GaZr in P-6m2 (on the lattice of HfZr) was studied in r²SCAN, where its density of states N(E) averaged over approximately EF ± 0.2 eV equals 1.192 states/eV per atom and its average vF equals 3.458 10⁵ m/s. NiAl7 intermetallic in P-6m2 (+2.25% biaxial strain in the (0001) plane) was studied in SCAN, where its density of states N(E) averaged over approximately EF ± 0.2 eV equals 0.377 states/eV per atom. ZrTi2Si2Ge in Cmmm (at 5 GPa) was studied in r²SCAN+rVV10, where its density of states N(E) averaged over approximately EF ± 0.2 eV equals 0.483 states/eV per atom. Within PBE+SOC, D022 TaPd3 in I4/mmm is found to have a density of states N(E) averaged over approximately EF ± 0.2 eV of 0.356 states/eV per atom and an average vF of 5.270 10⁵ m/s. face-centered cubic Ru was studied in PBE, where its density of states N(E) averaged over approximately EF ± 0.2 eV equals 1.058 states/eV per atom, its average vF equals 6.930 10⁵ m/s, its shear modulus (VRH average) equals 180.9 GPa, its Hill-averaged Young's modulus equals 455.0 GPa, its elastic stiffness c11 equals 469.3 GPa and its elastic stiffness c12 equals 234.7 GPa. Measurements on Ru (P63/mmc) find a shear modulus of 172 GPa and a Young's modulus of 411.88 GPa. CSi3 in Imm2 was studied in PBEsol, where its density of states N(E) averaged over approximately EF ± 0.2 eV equals 0.160 states/eV per atom. hcp Re in P6_3/mmc was studied in WC, where its density of states N(E) averaged over approximately EF ± 0.2 eV equals 0.791 states/eV per atom. Within AM05, Ag3Cu3Sn2 intermetallic in Pmm2 is found to have a density of states N(E) averaged over approximately EF ± 0.2 eV of 0.267 states/eV per atom.